According to r2SCAN, a neutral vacant oxygen site (Va_{O}) (site 4 of 4) in orthorhombic Hf2TaNbO8 (Cmm2, #35) (24-atom host supercell) (remark: doubtful: the average over energy may be far from the value at the Fermi level itself, and can even change the other way) has a density of states within about 0.4 eV of the Fermi level of 0.309 states/eV per atom.
According to r2SCAN, the (10-10) surface of Ti3Ni3GeSi2 (P-62m) (10.5 Å film) has a surface energy of 2.8 J/m2.
At the rev-vdW-DF2 level, VSnS2Se2 (Pm) shows a net moment of 0.1 μB/atom.
According to PET-OMAD-S (machine-learned potential), tetragonal Mg5In4Al (P4/mmm, #123) has a volume of 22 Å³/atom.
At the HSE06 level, neutral platinum on the copper site (Pt_{Cu}) (site 1 of 3) in orthorhombic Sc6PtCu5 (Cmmm, #65) (36-atom simulation cell, with respect to the elemental phases) (remark: doubtful: it includes the strain energy of another functional's geometry) shows a defect formation energy of -2.4 eV.
At the HSE06 level, a (001)-oriented surface of monoclinic Ca2W2N5 (C2/m, #12) (11.4 Å slab) (remark: doubtful: it includes the strain energy of another functional's geometry) shows a surface energy of 0.8 J/m2.
According to PBEsol, cubic MnRuCoSi (F-43m, #216) has a lattice constant a of 5.724 Å, a density of 8.608 g/cm³, a mean distance to the nearest neighbour of 2.478 Å and a shortest distance between two atoms of 2.478 Å.
According to HSE06, a substitutional chlorine impurity at the fluorine site (Cl_{F}) in cubic manganese(II) hexafluorotitanate (Fm-3m, #225) (1/24 substitution) has a substitution energy of 2.8 eV.